Compound  System  Theory  Remark  Result
N adatoms on the stepped Ir(211) surface  the most weakly bound atom of an adsorbed layer of 5.5 N atoms/nm² (4 per cell), with the others left on the surface, most stable site  rev-vdW-DF2  metastable, as a structure with two adatoms bonded lies lower  largest displacement of a host atom (in the cell, from all its N atoms together) 0.26 Å; strain energy of the host lattice (in the cell, from all its N atoms together) 1.54 eV
interstitial F in the subsurface of Si-terminated Mo₃Si(110)  the most weakly bound atom of an adsorbed layer of 4.4 F atoms/nm² (3 per cell), with the others left on the surface, most stable site up to 2.15 Å deep  rev-vdW-DF2  -  largest displacement of a host atom (in the cell, from all its F atoms together) 0.54 Å; strain energy of the host lattice (in the cell, from all its F atoms together) 2.32 eV
atomic O on the Si/Ti-terminated Ti5Si3(0001) surface  the most weakly bound atom of an adsorbed layer of 4.2 O atoms/nm² (2 per cell), with the others left on the surface, most stable site  rev-vdW-DF2  -  largest displacement of a host atom (in the cell, from all its O atoms together) 0.35 Å; strain energy of the host lattice (in the cell, from all its O atoms together) 0.67 eV
interstitial F in the subsurface of Al-terminated NiAl(100)  the most weakly bound atom of an adsorbed layer of 10.6 F atoms/nm² (7 per cell), with the others left on the surface, most stable site up to 2.15 Å deep  rev-vdW-DF2  -  largest displacement of a host atom (in the cell, from all its F atoms together) 1.66 Å; strain energy of the host lattice (in the cell, from all its F atoms together) 1.68 eV
the transition state for diffusion of B into the W(100) surface  1.2 B atoms/nm², between its most stable site on the surface and that up to 2.15 Å deep  rev-vdW-DF2  the saddle leads to a state with a displaced host atom  largest displacement of a host atom 1.24 Å; strain energy of the host lattice 1.79 eV
transition state for diffusion of F into the Ru/Si-terminated CsCl-type RuSi(110) surface  1.4 F atoms/nm², between its most stable site up to 2.15 Å deep and that 2.15 to 4.3 Å deep  rev-vdW-DF2  -  largest displacement of a host atom 1.16 Å; strain energy of the host lattice 3.37 eV